Simulation summary

According to OFR2, the neutral Vac_Mo defect in NbMoN2 [Pmma] (32-atom cell) has a D(E) averaged from about 0.4 eV below to about 0.4 eV above E_F of 0.382 states/eV per atom. According to HSE, S substituting for P (8-fold site) in Zr3Pd4P4 [Immm] (1 in 12) has a D(E) averaged from about 0.4 eV below to about 0.4 eV above E_F of 0.291 states/eV per atom.